DFT results

* substitutional defect Al_S in an unsupported 1T-HfS2 sheet one monolayer thick: HSE06 hybrid DFT (remark: such sites, shapes and spins missed their lab check) perpendicular height of the Al atom above the sheet's outermost atomic plane for q = +1 0.97 Å, Bader charge of the Al atom in charge state +1 0.55 e, net spin polarization N_↑ − N_↓ in the -1 charge state 2 Bohr magnetons, distance from Al to the nearest Hf atom, charge state q = -1 2.86 Å, Bader charge of the Al atom in charge state -1 -0.32 e